* protolytic elimination of HF from MoCl3F3 + HCl to form MoCl4F2 in the gas phase: ωB97M-V//ωB97X-D3(BJ) (remark: this method missed its lab check on activation energies) enthalpy of the singlet transition state relative to the separated reactants at 298 K 74.8 kJ/mol
* the gas-phase dissociative ionization e⁻ + TePhCl → TePh + Cl⁺ + 2 e⁻: ωB97M-V//ωB97X-D3(BJ) (remark: not checked against measurements) thermochemical reaction threshold ΔE(0 K) 15.54 eV
* baddeleyite-type hafnium(IV) oxide, S–N defect pair (SO–NO), charge 0, spin 1/2, on the O site with 4 Hf at a mean 2.20 Å and the O site with 3 Hf at a mean 2.08 Å, about C1 symmetry, nucleus: O with 3 Hf at 2.02 to 2.23 Å, 4.86 Å from the atom with the most spin: DD-PBE0 on HSE06 geometries (remark: this charge is never the stable one) ¹⁷O hyperfine coupling (Axx + Ayy + Azz)/3 -6.10 MHz, uniaxial hyperfine constant b of the oxygen-17 nucleus (A∥ = a + 2b) -4.37 MHz, ¹⁷O quadrupole coupling constant 0.93 MHz, spin-up minus spin-down electron count in the atom's Voronoi cell 0.027 electrons
* Al2O3/Al0.25Ga0.75N(0001), O atom (bonded to 3 Al at 1.78 to 1.90 Å; 2.3 Å from the defect's centre; 3.3 Å into the amorphous Al2O3 from the interface at the N face (000-1) of Al0.25Ga0.75N) at an O vacancy (charge 0; 1.7 Å into the amorphous Al2O3 from the interface at the N face (000-1) of Al0.25Ga0.75N) in a stack: HSE06 ΔSCF (remark: atoms' shifts narrowly missed their lab check; one small model of the interface; the glass has partly ordered; atoms move off their sites; a bond of the stack has broken) O 1s binding energy shift with respect to the same atom without the defect 0.55 eV